Computed values

| crystal | space group | functional | remark | alloy formation enthalpy from the C2/m parent compounds Na$_{5}$AuCl$_{4}$ and Na$_{5}$AuBr$_{4}$ [meV atom⁻¹] |
|---|---|---|---|---|
| Na5AuBrCl3 | Cm | SCAN | doubtful: it includes the strain energy of another functional's geometry | 3.171 |